Simulation summary

Compound & Symmetry & System & expt. & Theory & CBM depth below vacuum [eV] \\
\hline
ordered InP$_{0.4}$As$_{0.2}$Sb$_{0.4}$(11$\bar{2}$0) & R3m & 8.7 Å thick film & - & r2SCAN+rVV10 & 3.93 \\
low cristobalite (silicon dioxide) & - & (001) surface, 5.3 Å thick film & SiO2 (amorphous): electron affinity 0.9 eV (298 K) & PBEsol & 4.27 \\